Computed values

Within r2SCAN, an O atom (bonded to 4 Hf at 2.11 to 2.37 Å; 3.7 Å from the defect's centre; 4.3 Å into the monoclinic HfO2(001) from the electrode's outer plane) at H on O's site (1.6 Å into the monoclinic HfO2(001) from the electrode's outer plane) in a stack of Ti3AlC–monoclinic HfO2–Ti3AlC junction with all three layers (001)-oriented (remark: one small model of the interface; the stack's own moments are left out) is found to have a Bader partial charge q of oxygen (ground state) of -1.38 e and an increase in electron population on the core-hole atom from states within about 1 eV of the Fermi energy of 0.01.
The reaction O-Zr(NMe2)2(OH)* + H2O → O-Zr(NMe2)(OH)2* + HNMe2 (co-reactant's ligand exchange; following O-H* + Zr(NMe2)4 → O-Zr(NMe2)3* + HNMe2 and then O-Zr(NMe2)3* + H2O → O-Zr(NMe2)2(OH)* + HNMe2; the grafted Zr is bonded to one O and one OH of the surface) on α-cristobalite SiO2(101) slab with 4.9 single Si–OH groups per square nanometer of surface (cell area 1.63 nm²) was studied in HSE06-D3(BJ)//r2SCAN+rVV10 (remark: r2SCAN+rVV10 missed its lab check on barriers; a barrierless path may exist; a lower path may exist), where its energy barrier relative to the adsorbed reactants equals 0.41 eV, its barrier height measured from the separated reactants equals -0.29 eV, its E_a,rev (from adsorbed products) equals 0.93 eV and its maximum rise in energy from any state to a later one on the full reaction and desorption profile equals 0.85 eV.
Within HSE06, a Mg substitutional on In complexed with an Al substitutional on In in bixbyite In2O3 (charge 0, spin 1/2, on the In site with 6 O at a mean 2.18 Å and the In site with 6 O at a mean 2.19 Å, about C1 symmetry, nucleus: Al with 6 O at 1.92 to 2.02 Å, part of the defect, 1.97 Å from the atom with the most spin) (remark: a lower, rearranged state exists; the isotropic part lacks core polarization) is found to have a ²⁷Al isotropic hyperfine coupling constant of -21.7 MHz and a ²⁷Al anisotropic hyperfine constant b (A∥ = a + 2b) of 0.85 MHz.
Ta_Si at the (131) twin boundary in C54 TiSi2 (solute coverage of one atom per 0.73 nm², a < b < c setting) was studied in RPBE (remark: not checked against measurements), where its Δ(2γ_int) per solute atom in the Rice-Wang model, solute at its most stable site on either fracture surface (negative = embrittling) equals -0.03 eV.
solid Fe(C5H4I)(C5H5) (C5H4I has SMILES Ic1cc[cH-]c1) (molecular crystal, space group Pc, 4 formula units per primitive cell) was studied in r2SCAN-D4//rev-vdW-DF2 (remark: the same calculation in rev-vdW-DF2 missed its lab check on differences between like compounds), where its sublimation energy at 0 K without ZPE equals 81.6 kJ mol⁻¹, its enthalpy change on sublimation at 298 K equals 76.8 kJ mol⁻¹ and its ΔE_disp (D4 part of the static sublimation energy) equals 52.0 kJ mol⁻¹.
Within r2SCAN+rVV10//rev-vdW-DF2, CH2CO(ads) → CH2C(ads) + O(ads) on NiSi(010) (Ni/Si termination, b < a < c) (remark: the same calculation in rev-vdW-DF2 missed its lab check) is found to have an E_TS − E_IS, with the adsorbed reactant as initial state of 1.64 eV and a transition-state energy referenced to the vapor-phase reactant of -1.31 eV.
an unsupported (101) nanosheet comprising 4 cationic layers of orthorhombic Pca21-HfO2 (polar along c, each face carrying 3 H2O per 36 Å² cell, with 1 H⁺ fewer on the positive face and 1 more on the negative face) was studied in PBEsol on r2SCAN+rVV10 geometries (remark: not checked against measurements; the bare film is only metastable), where its reaction energy ΔE_rxn for H2O uptake (per cell, bare-film reference, negative if downhill) equals -9.016 eV.
An O atom (neighbours Ga at 1.92 Å (which has 4 O), Zn at 1.98 Å (4 O), In at 2.13 Å (5 O), Ga at 2.17 Å (5 O); 2.05 Å from the defect) at an O vacancy with one H 3.4 Å away (charge 0; as H on metal; the missing O was bonded to 2 In and 2 Ga; the metals nearest to the vacant site are In at 2.2 Å, In at 2.3 Å, Zn at 2.4 Å, In at 2.7 Å and Ga at 3.2 Å) in amorphous indium gallium zinc oxide with an atomic ratio of In:Ga:Zn = 2:3:1 was studied in LAK on r2SCAN geometries (remark: a learned potential made the glass; this form is never the stable one in HSE06), where its integrated s spin density within the atom's PAW sphere equals 0.006 electrons and its spin-up minus spin-down p occupancy of the atom's PAW sphere equals 0.036 electrons.
A La substitutional on Zr complexed with a F substitutional on O in monoclinic ZrO2 (P2_1/c) (charge +1, spin 1/2, on the O site with 3 Zr at a mean 2.09 Å, about C1 symmetry, nucleus: Zr with 7 O at 2.02 to 2.37 Å, 2.12 Å from the atom with the most spin) was studied in PBEsol on HSE06 geometries (remark: a lower, rearranged state exists), where its C_Q(⁹¹Zr) equals -45.2 MHz and its Voronoi spin population of the atom equals -0.010 electrons.
the reaction Ru(hfac)2(CO)2* → Ru(CF3C(O)CC(CF3)O)(hfac)(CO)2* + H* on Ru(0001) precovered with 15.7 Zn per nm² (1.59 nm² cell, hfac: hexafluoroacetylacetonate) was studied in rev-vdW-DF2 (remark: the barrier may be too high, as the path starts above the reactants' lowest state), where its r(C···H) of the scissile bond in the transition structure equals 2.14 Å, its ν‡ (magnitude of the imaginary frequency, fixed slab) equals 586 cm-1, its transition-state net Bader charge of the adsorbate equals -1.60 e and its ZPE difference between transition state and initial state equals -0.30 eV.
An O atom (neighbours In at 2.08 Å (which has 4 O), In at 2.20 Å (5 O), In at 2.23 Å (5 O), In at 2.23 Å (6 O); 2.69 Å from the defect) at an O vacancy holding one H (charge +1; as H on metal; the missing O was bonded to 2 In and 2 Zn; nearest metals Zn at 1.9 Å, In at 2.2 Å, In at 2.3 Å, Zn at 2.7 Å and In at 3.8 Å) in amorphous In-Zn oxide (In:Zn = 5:1) was studied in r2SCAN (remark: such values missed their lab check; a learned potential made the glass), where its ¹⁷O NMR quadrupolar coupling parameter C_Q equals 1.75 MHz and its EFG asymmetry parameter η equals 0.72.
Within LAK ΔSCF on r2SCAN geometries, a Zn atom (neighbours O at 1.99, 2.03, 2.04 and 2.21 Å; H at 1.66 Å; nearest metal In at 2.99 Å; 1.66 Å from the defect) at an O vacancy holding one H (charge -1; as H on metal; the missing O was bonded to 3 In and 1 Zn; nearest metals In at 1.6 Å, In at 2.0 Å, Zn at 2.1 Å, In at 2.7 Å and In at 3.4 Å) in amorphous indium gallium zinc oxide with an atomic ratio of In:Ga:Zn = 5:1:3 (remark: not checked against measurements; a learned potential made the glass; it may ionize in a larger cell; metals trap two of the electrons, and in HSE06 such forms are almost never as stable as charge +1; without the cell's charged background, about 0.2 eV higher per unit of positive charge) is found to have a XPS chemical shift ΔE_b of the Zn 2p level relative to its mean in the defect-free film of -0.29 eV.
V_O in amorphous Ga-Zn-O (Ga:Zn = 1:5 at. ratio) (150-atom model no. 7) was studied in r2SCAN + transition-state theory (remark: a learned potential made the glass; not checked against measurements; corrected for the glass's own relaxation), where its log10 D (cm²/s) at 100 °C, q = +2 equals -21.2, its log10 D (cm²/s) at 200 °C, q = +2 equals -17.0, its log10 D (cm²/s) at 300 °C, q = +2 equals -14.2 and its log10 D (cm²/s) at 400 °C, q = +2 equals -12.3.
Within r2SCAN, V_O near the SiO2/relaxed Si0.25Ge0.75(001) interface (depth 1.5 Å in a-SiO2 from interface 1, 2-fold Si-coordinated site, E_F = E_V(Si0.25Ge0.75), O2 molecule as reference) (remark: one site in one model; not checked against measurements) is found to have an E_f (q = +1) of 6.77 eV and an E_f (q = 0) of 4.73 eV.
Within RPBE//rev-vdW-DF2, the reaction SiH(CH3)3* → SiH(CH3)2* + CH3* on Pt(111) (remark: it probably has a faster way to split; the reactant is unbound in this method, so this means little) is found to have an E_TS − E_IS, with the adsorbed reactant as initial state of 1.29 eV.
Within RPBE, Se at the coincidence interface of Cu(111) with Ru(0001) (one solute atom per 0.72 nm², matched at 13:12 surface cells, rotated by 16.1°, Ru strained by -2.7% and -2.7%) (remark: not checked against measurements; an idealized interface, with no sites tried inside the Ru) is found to have a lowest segregation energy, referenced to a substitutional site in bulk Cu (negative values favour segregation) of -0.42 eV.